At the ωB97M-V//r²SCAN+rVV10 level, the reaction Al* + NbCl5(g) → [1 Nb in Al's place, with 2 Cl adsorbed]* + AlCl3(g) at a top Al atom (originally bonded to 3 O) on bare amorphous Al2O3 (1.11 nm² cell) (remark: not checked against measurements; one patch of a glass that a learned potential made) shows an energy change of the conversion reaction of -2.01 eV. According to optB88-vdW on rev-vdW-DF2 geometries, an ordered monolayer of the thiol C8H18S (R-SH → RS* + ½ H2, R = octyl) on bare Mo(110) surface (4.09 molecules per nm², 2 per cell) (remark: this kind of calculation missed its lab check; such changes were mostly too negative; noisy by about 0.05 eV) has a work function difference (coated minus uncoated) of -1.92 eV. According to r²SCAN on r²SCAN+rVV10 geometries, an O atom (bonded to 2 H, and to Al of the surface) of intact adsorbed H2O on clean Al(111) surface (coverage 0.91 per nm²) has an O Bader charge (ground state) of -1.38 e, an O Bader charge (core-hole state, incl. hole charge) of -1.12 e and an extra electrons in the adsorbate's Bader volumes with the core hole relative to the ground state (overestimate of charge transfer) of 0.69. According to r²SCAN+rVV10, the 8-formula-unit anatase TiO2 supercell with 2 Hf substituted for Ti (one quasi-random cell, stress-free, space group C2/m, the ideal anatase cell's axes a ≤ b) (remark: not checked against measurements; functionals give different space groups) has a unit-cell edge length a of 3.822 Å, a b lattice parameter of 3.827 Å, a lattice parameter c of 9.818 Å, a cell volume per formula unit of 35.90 Å³ and a greatest deviation of any interaxial angle from 90° of 0.1 °. According to scalar-relativistic r²SCAN, the isolated neutral Ir–Tl diatomic system (lowest electronic state found, classical scattering by the repulsive part of the potential, Ir striking Tl at rest, by laboratory energy) (remark: not checked against measurements) has a nuclear stopping cross section at 194 eV of 576 eV Å², a nuclear stopping cross section at 582 eV of 1150 eV Å², a nuclear stopping cross section at 1940 eV of 2270 eV Å² and a nuclear stopping cross section at 5821 eV of 3960 eV Å². According to HSE06, B on Ga's site next to a vacancy of Ga in wurtzite GaN (P63mc) (charge -1, spin 1, about C1 symmetry, nucleus: Ga with 4 N at 1.93 to 2.00 Å, 2.0 Å from the atom with the most spin) (remark: the isotropic part lacks core polarization) has a gallium-69 contact hyperfine constant of -47.6 MHz and an axial hyperfine coupling constant b of ⁶⁹Ga (with A∥ = a + 2b) of 1.50 MHz. According to LAK + Boltzmann transport with a constant mean free path, rock salt TaN (r2SCAN structure) (remark: the same calculation in r2SCAN missed its lab check; the lattice has imaginary phonons at 295 K in one or more functionals) has an apparent carrier density 1/(e·abs(⟨R_H⟩)) at 295 K of 13.7 ×10²² cm⁻³ and a Hall mobility at 295 K divided by the mean free path in nm of 0.983 cm²/Vs. According to harmonic transition-state theory on optB88-vdW//rev-vdW-DF2, CH2C* dissociation into CH2* and C* on Rh(111) (remark: the same calculation in rev-vdW-DF2 missed its lab check on barriers) has a log10 of the forward rate coefficient in s⁻¹ at 200 °C of -3.6, a log10 of the forward rate coefficient in s⁻¹ at 300 °C of -0.7, a log10 of the forward rate coefficient in s⁻¹ at 400 °C of 1.4 and a 300 °C reverse rate constant per site at unit coverages, log10(k/s⁻¹) of 3.4. At the r²SCAN level, the Al-terminated θ-CuAl2(110) / 7 atomic planes of N-terminated rock-salt TaN(111) / Al-terminated θ-CuAl2(110) junction (listed from the bottom up, matched at 3:7:3 surface cells, strained by up to 2.1%, each crystal's close-packed rows turned from the last one's by 17° then 17°) (remark: an idealized interface) shows an interplanar spacing across the interface between TaN and the upper CuAl2 of 1.61 Å, a shortest N–Al interatomic distance at the upper CuAl2/TaN interface of 1.91 Å, a shortest N–Cu interatomic distance at the upper CuAl2/TaN interface of 2.11 Å, a shortest Ta–Al interatomic distance at the upper CuAl2/TaN interface of 2.96 Å and a shortest Ta–Cu interatomic distance at the upper CuAl2/TaN interface of 3.11 Å. According to transition-state theory on optB88-vdW//r²SCAN+rVV10, the reaction O-H* + Hf(NMe2)4 → O-Hf(NMe2)3* + HNMe2 (Hf(NMe2)4 = tetrakis(dimethylamido)hafnium) at a full inhibitor layer of ethanol (bound by EtOH + OH* → C2H5O* + H2O; 4.5 per nm²), less one molecule per cell, on hydroxylated (-111) surface of monoclinic ZrO2, with 4.5 bridging OH groups per nm² (1.33 nm² cell, gas at 10 Pa) (remark: not checked against measurements; with estimated vibrations) has a log10(r_net / s⁻¹) per site at 150 °C, competing reactions neglected of 4.1, a log10(r_net / s⁻¹) per site at 250 °C, competing reactions neglected of 4.0 and a log10(r_net / s⁻¹) per site at 350 °C, competing reactions neglected of 3.0. According to optB88-vdW//r²SCAN+rVV10, the reaction Hf(NMe2)4 → C8H23HfN4* + H* (by C-H scission; Hf(NMe2)4 = tetrakis(dimethylamido)hafnium) at a full inhibitor layer of methanesulfonic acid (bound by MeSO3H → CH3SO3* + ½ H2; 6.1 per nm²), less one molecule per cell, on clean W(110) surface (1.48 nm² cell) (remark: not checked against measurements; a lower path may exist; an unconfirmed saddle; the inhibitors move aside, over an unknown barrier) has a TS energy relative to separated reactants of 0.74 eV and an inhibitor-induced shift in transition-state energy (inhibited minus uninhibited surface, each at its best site) of 3.66 eV. At the r²SCAN+rVV10 with PBEsol's Born charges and ε∞ level, a (111) superlattice composed of the perovskites SrTiO3 and SrSnO3 (1 and 1 cation planes in turn, stress-free, space group P21/c, pseudocubic axes a ≤ b ≤ c, single domain at 0 K and fixed strain) (remark: this method missed its lab check; omits the quantum motion that keeps real SrTiO3 non-polar) shows an ε_r (E ⊥ layers, between ±1 MV/cm) of 27.0, an out-of-plane ΔP at E = 1 MV/cm of 2.30 μC/cm² and an energy storage density at 1 MV/cm perpendicular to the layers of 1.15 J/cm³. At the r²SCAN level, interstitial C next to interstitial O in diamond cubic Si (Fd-3m) (net spin 1 μB at charge +1 and 0 μB at charge 0) (remark: such barriers missed their lab check, and real ones can be far lower) shows a classical electron trapping barrier from configuration-coordinate potential energy curves, defect charge +1 before capture of 0.97 eV, an E_b (Marcus), electron capture, q = +1 of 0.85 eV, a classical h⁺ capture barrier (CCD curve crossing, q_initial = 0) of 0.04 eV and a Marcus hole-capture barrier, q = 0 of 0.03 eV. According to rev-vdW-DF2, the band of the symmetric C-H stretch of CH2 bonded to C and N (one mode per cell) at the reacting site after the step O-H* + O-Hf(NEtMe)3* → (O)2Hf(NEtMe)2* + HNEtMe (earlier: Hf(NEtMe)4 binds at O-H and loses NEtMe as HNEtMe) on amorphous SiO2 with a surface OH density of 4.1 nm⁻² (1.5 nm² cell) (remark: not checked against measurements; one small patch, and a learned potential made the glass; the product may have lower forms) has an absolute IR intensity A per cell (E-field perpendicular to the surface) of 15 km/mol. At the r²SCAN level, Cl_O in low-density a-InGaZnO4 (4.75 g/cm³) (at an O site originally bonded to Zn at 1.95 Å, Zn at 2.00 Å, Zn at 2.05 Å, In at 2.06 Å, Fermi level at the conduction band minimum, against ½Cl2 and ½O2) (remark: a learned potential made the glass; not checked against measurements; one site in one model; in a larger cell the conduction band may take its electrons; includes a lasting rearrangement of the glass) shows a formation energy in charge state -1 of 1.73 eV. According to rev-vdW-DF2, an adlayer of NiCp on Ni(111) (0.85 nm² cell) has a Φ(θ = 1.2 nm⁻²) of 4.56 eV, an average Bader charge per adsorbate at a coverage of 1.2 nm⁻² of 0.16 e, a Φ(θ = 2.4 nm⁻²) of 4.04 eV, an average Bader charge per adsorbate at a coverage of 2.4 nm⁻² of -0.11 e, a Φ(θ = 3.5 nm⁻²) of 3.80 eV and an average Bader charge per adsorbate at a coverage of 3.5 nm⁻² of -0.22 e.